CoNiGeSi [P21/m], -1.5% biaxial strain in the (001) plane; SevenNet-0 (machine-learned potential); cell volume per atom 12.5 Å³ per atom